Computed values

Task: estimate the r2SCAN+rVV10//rev-vdW-DF2 result for the elementary step *CH₃CHCH₂ → *CH₃CHCH + *H on tetragonal-phase MoSi₂(110) with mixed Mo/Si termination (remark: the same calculation in rev-vdW-DF2 missed its lab check).
Answer: forward activation barrier from the adsorbed reactant 0.66 eV and saddle-point energy with respect to the gaseous reactant -0.74 eV

Q: What does rev-vdW-DF2 give for the elementary step N₂H₄* → 2NH₂* on the Ir(211) surface (remark: this method missed its lab check)?
A: The forward activation barrier from the adsorbed reactant is 0.19 eV and the saddle-point energy with respect to the gaseous reactant is -1.89 eV.

Q: What does RPBE//rev-vdW-DF2 give for the decomposition of surface-bound CH₃CH₂OH to surface-bound CH₃CH₂O and H on Rh(111) with 6.0 coadsorbed Cl atoms per nm² (supercell area of 1.01 nm²)?
A: The forward activation barrier from the adsorbed reactant is 1.20 eV, the reverse barrier height, Eb,rev, from products at infinite separation on the surface is 0.47 eV and the transition-state energy relative to that on the clean surface, both referenced to the gas phase is 0.20 eV.

Q: What does RPBE//rev-vdW-DF2 give for the reaction Ru(cyclo[CH2CHCHCHCHCH])(cymene)* → Ru(cymene)* + cyclo[CH2CHCHCHCHCH]* on Ru(10-11) (cymene: p-cymene) (remark: the barrier may be too low, as DFT didn't follow the whole path; the barrier may be far too high, as the path may not begin at the reactant's lowest pose)?
A: The forward activation barrier from the adsorbed reactant is 0.44 eV.

Q: What does RPBE//rev-vdW-DF2 give for SiO* → O* + Si* on Ni-terminated δ-Ni₂Si(100) (b < a < c setting)?
A: The forward activation barrier from the adsorbed reactant is 0.69 eV and the saddle-point energy with respect to the gaseous reactant is -1.14 eV.

Q: What does r2SCAN+rVV10//rev-vdW-DF2 give for CH₃NCH(ads) → CH₃N(ads) + CH(ads) on C49-TiSi₂(021) (Si termination, a < c < b) (remark: the same calculation in rev-vdW-DF2 missed its lab check)?
A: The forward activation barrier from the adsorbed reactant is 0.75 eV.

Q: What does rev-vdW-DF2 give for IrH(PF₃)_ad → Ir(PF₃)_ad + H_ad on IrSi (011) (Si-terminated, axes b < a < c) (remark: this method missed its lab check)?
A: The forward activation barrier from the adsorbed reactant is 0.85 eV.

Q: What does r2SCAN+rVV10//rev-vdW-DF2 give for the elementary step Ti(HBr)(NH)* → Ti(NH)* + HBr* on TiN(100) with mixed N/Ti termination (remark: the same calculation in rev-vdW-DF2 missed its lab check; freeing the products takes more than this barrier; a reactant or product has no intact minimum)?
A: The forward activation barrier from the adsorbed reactant is 0.43 eV.

Task: estimate the r2SCAN+rVV10//rev-vdW-DF2 result for the bond scission of adsorbed BHCl₂ that gives BHCl* and Cl* on molybdenum (321) (remark: the same calculation in rev-vdW-DF2 missed its lab check).
Answer: forward activation barrier from the adsorbed reactant 0.08 eV and saddle-point energy with respect to the gaseous reactant -2.71 eV

Task: estimate the rev-vdW-DF2 result for the reaction MoOI2* → MoI2* + O* on Si-terminated Mo3Si(110) (remark: this method missed its lab check; the saddle has no imaginary mode on a rigid slab).
Answer: forward activation barrier from the adsorbed reactant 0.87 eV

Task: estimate the r2SCAN+rVV10//rev-vdW-DF2 result for the elementary step SiClCH₃* → CH₃* + SiCl* on CoSi(100) with mixed Co/Si termination (remark: the same calculation in rev-vdW-DF2 missed its lab check; the slab's lower magnetic state isn't used).
Answer: forward activation barrier from the adsorbed reactant 1.06 eV

Q: What does RPBE//rev-vdW-DF2 give for SiCl₂F₂(ads) → SiCl₂F(ads) + F(ads) on Si-terminated Mo₅Si₃(110) (remark: the reactant is unbound in this method, so this means little)?
A: The forward activation barrier from the adsorbed reactant is 1.19 eV.